Calculated properties

Formula; Space group; System; Method; Remark; Result
monoclinic KLi4Nb2S8Tl; Pm, no. 6; -; PET-MAD-S 1.6 (machine-learned potential); without LO-TO splitting; top zone-centre optical mode 488 cm⁻¹
orthorhombic Ga5Sb3Te3; Pmm2, no. 25; -; PET-MAD-S 1.6 (machine-learned potential); -; B_0 36 GPa
cubic BaFeO3; Pm-3m; at 3 GPa; HSE06 hybrid DFT; without LO-TO splitting; top zone-centre optical mode 461 cm⁻¹
MoPt4; I4/m; -1% biaxial strain in the (001) plane; HSE06 hybrid DFT; -; volume per atom 14.9 Å3/atom
rhombohedral CrVZr2; R-3m, no. 166; -; DFT (PBEsol); -; B_0 109 GPa
tetragonal AgIrSc2; P4/mmm, no. 123; -; MACE-MPA-0 (machine-learned potential); -; lowest zone-center optical phonon frequency (negative if imaginary) 62.28 cm⁻¹
monoclinic Br3IO2Sr4; Cm, no. 8; -; r2SCAN meta-GGA; -; "mean electronic dielectric constant ε_∞ 3.313; directionally averaged long-wavelength refractive index 1.820"
orthorhombic MgPb4Se4Te; Imm2, no. 44; in the unit cell of Hg4MgSe4Te; DFT-LDA; -; N(E) within ~0.2 eV of E_F 0.131 states/eV per atom
monoclinic HgLi2SeSnTe3; Cm, no. 8; uniaxially strained by +0.8% along [010]; r2SCAN meta-GGA; -; lowest zone-center optical phonon frequency (negative if imaginary) 31.64 cm⁻¹
cubic Ba2HfO6Zr; Fm-3m, no. 225; biaxial ε_∥ = -2%, (001) plane; MACE-MPA-0+D3(BJ) (machine-learned potential); -; lowest zone-center optical phonon frequency (negative if imaginary) -90.06 cm⁻¹
tetragonal N6TiWZr4; P4mm, no. 99; in the unit cell of HfZr4TiN6; r2SCAN meta-GGA; -; "average nearest-neighbour interatomic distance 2.192 Å; average nearest-neighbor distance at the 6-coordinate W site 2.244 Å"
NaLaTiO4; P4/nmm; -; CAM-B3LYP; -; calculated bandgap energy 7.10 eV